Simulation summary

We ran HSE06, on the structure from r2SCAN+U on La3SmCr4O12 (space group Pm) and found that its ion-clamped dielectric constant is 4.86.